A nearest-neighbor W_Hf–Vac_O pair in ordered Hf0.5Zr0.5O2 (Pc) (polar orthorhombic phase, Hf and Zr in alternate (001) planes, charge -1, spin 1/2, on the O site with 1 Hf and 2 Zr at a mean 2.11 Å, about C1 symmetry, nucleus: O with 1 Hf at 2.06 Å, 1 W at 2.06 Å and 1 Zr at 2.26 Å, 2.06 Å from the atom with the most spin) was studied in DD-PBE0 on HSE06 geometries (remark: this charge is never the stable one; the ground state is unsure; the sign means little, as η is near 1), where its nuclear quadrupole coupling constant of ¹⁷O equals -3.05 MHz.
A nearest-neighbor Al_Zr–H_i pair in baddeleyite (ZrO2) (charge +1, spin 1/2, about C1 symmetry, nucleus: O with 1 Al at 1.98 Å and 3 Zr at 2.22 to 2.70 Å, 2.47 Å from the atom with the most spin) was studied in DD-PBE0 on HSE06 geometries (remark: a lower, rearranged state exists; the sign means little, as η is near 1), where its nuclear quadrupole coupling constant of ¹⁷O equals -2.22 MHz.
A nearest-neighbor C_O–Ca_Al pair in corundum (Al2O3) (charge 0, spin 1/2, about C1 symmetry, nucleus: O with 3 Al at 1.82 to 2.07 Å, 2.38 Å from the atom with the most spin) was studied in r2SCAN on HSE06 geometries (remark: this charge is never the stable one), where its nuclear quadrupole coupling constant of ¹⁷O equals 2.33 MHz and its atomic spin population (Voronoi partitioning) equals 0.119 electrons.
Interstitial Ir in monoclinic HfO2 (P21/c) (charge 0, spin 1/2, about C1 symmetry, nucleus: O with 3 Hf at 2.05 to 2.18 Å and 1 Ir at 2.47 Å, 2.47 Å from the atom with the most spin) was studied in PBEsol on HSE06 geometries (remark: this charge is never the stable one; the sign means little, as η is near 1), where its nuclear quadrupole coupling constant of ¹⁷O equals 1.52 MHz.
A nearest-neighbor Al_Y–Ca_Y pair in cubic Y2O3 (Ia-3) (charge 0, spin 1/2, on the Y site with 6 O at a mean 2.28 Å and the Y site with 6 O at a mean 2.28 Å, about C1 symmetry, nucleus: O with 2 Y at 2.22 to 2.28 Å and 1 Ca at 2.37 Å, with the most spin) was studied in r2SCAN on HSE06 geometries (remark: a lower, rearranged state exists), where its nuclear quadrupole coupling constant of ¹⁷O equals -13.3 MHz and its atomic spin population (Voronoi partitioning) equals 0.743 electrons.
Sr on Ga's site in beta-Ga2O3 (C2/m) (charge 0, spin 1/2, on the Ga site with 6 O at a mean 2.00 Å, about C1 symmetry, nucleus: O with 2 Ga at 1.90 to 2.09 Å and 1 Sr at 2.39 Å, with the most spin) was studied in r2SCAN on HSE06 geometries (remark: a lower, rearranged state exists), where its nuclear quadrupole coupling constant of ¹⁷O equals -8.76 MHz and its atomic spin population (Voronoi partitioning) equals 0.585 electrons.
Ni_Ti in rutile (TiO2) (charge +1, spin 1/2, about C1 symmetry, nucleus: O with 1 Ni at 1.88 Å and 2 Ti at 1.90 to 2.07 Å, 2.62 Å from the atom with the most spin) was studied in r2SCAN on HSE06 geometries (remark: this charge is never the stable one; the ground state is unsure), where its nuclear quadrupole coupling constant of ¹⁷O equals -6.88 MHz and its atomic spin population (Voronoi partitioning) equals 0.020 electrons.